Calculated properties

Formula & Functional & Remark & Rate per path of hopping in the easiest direction (25 °C) [s⁻¹] & Rate per path of hopping in the easiest direction (100 °C) [s⁻¹] & Rate per path of hopping in the easiest direction (250 °C) [s⁻¹] & Rate per path of hopping in the easiest direction (400 °C) [s⁻¹] \\
\hline
single Mn atom adsorbed on Cu(111) & transition-state theory on r2SCAN+rVV10 & this method missed its lab check on barriers; only a scale, as the barrier is under 3 kT & 5.2e+11 & 6.5e+11 & 8.5e+11 & 9.8e+11 \\
W self-adatom on W(110) with 25 at.% Ti in the outermost layer & transition-state theory on PBEsol with r2SCAN+rVV10's prefactor & not checked against measurements; the added element's arrangement is assumed & 6.4e-15 & 1.4e-09 & 0.0017 & 4.1 \\
a single Mo adatom on Ru(0001) with Cu in a quarter of its top layer & transition-state theory on PBEsol with r2SCAN+rVV10's prefactor & not checked against measurements; the added element's arrangement is assumed & 3.2e-10 & 8.3e-06 & 0.92 & 570 \\
single W atom adsorbed on Ta(110) & transition-state theory on PBEsol with r2SCAN+rVV10's prefactor & the same calculation in r2SCAN+rVV10 missed its lab check on barriers & 0.12 & 54 & 60000 & 2.9e+06 \\
single Rh atom adsorbed on Mo(100) & transition-state theory on RPBE with PBEsol's prefactor & the same calculation in r2SCAN+rVV10 missed its lab check on barriers & 0.36 & 130 & 120000 & 4.9e+06 \\
single Mo adatom on Co(0001) with both in-plane lattice constants reduced by 1.5% & transition-state theory on RPBE & not checked against measurements & 3.4e+07 & 3.4e+08 & 4.6e+09 & 2e+10 \\